Calculated properties

TaW2CN2 (P3m1), neutral N vacancy (next to 3 Ta and 3 W), 24-atom cell, from the pure elements | r2SCAN | defect formation energy: 2.83 eV
Mo4VGe3 (#15), neutral molybdenum-on-vanadium antisite defect, 32-atom supercell, elemental reference states | r2SCAN+SOC (remark: doubtful: it includes the strain energy of another functional's geometry) | defect formation energy: 0.58 eV